Computed values

## cubic diamond (C), substitutional Zr, charge -1, spin 1/2, about D2d symmetry, nucleus: C with 4 C at 1.48 to 1.57 Å, 2.61 Å from the atom with the most spin, mean of 8 alike
HSE06 hybrid DFT results
isotropic ¹³C hyperfine coupling a: 52.3 MHz
axial ¹³C hyperfine coupling b (A∥ = a + 2b): 1.04 MHz
net spin on the atom (in its Voronoi cell): 0.016 electrons
net s spin on the atom (in its PAW sphere): 0.007 electrons
net p spin on the atom (in its PAW sphere): 0.005 electrons